magnesium monoxide (MgO), Oᵢ center, charge +1, spin 1/2, about C2h symmetry, nucleus: Mg with 6 O at 1.97 to 2.12 Å, 2.12 Å from the atom with the most spin, mean of 2 alike by DD-PBE0 on HSE06 geometries (remark: the isotropic part lacks core polarization) => isotropic part of the ²⁵Mg hyperfine tensor 1.23 MHz, b(²⁵Mg) = (A∥ − a)/2 -0.50 MHz
bixbyite In2O3 (Ia-3), F on O's site next to Mg on In's site, charge +1, spin 1/2, on the In site with 6 O at a mean 2.18 Å, about C1 symmetry, nucleus: Mg with 5 O at 2.07 to 2.22 Å and 1 F at 2.14 Å, part of the defect, 2.22 Å from the atom with the most spin by HSE06 (remark: the isotropic part lacks core polarization) => isotropic part of the ²⁵Mg hyperfine tensor 1.75 MHz, b(²⁵Mg) = (A∥ − a)/2 -0.22 MHz